Simulation summary

Calculations on rock-salt InN in Fm-3m with PBE (remark: doubtful) yield a mean density of states in a window of roughly ±0.4 eV centred on E$_F$ of 0.026 states/eV per atom.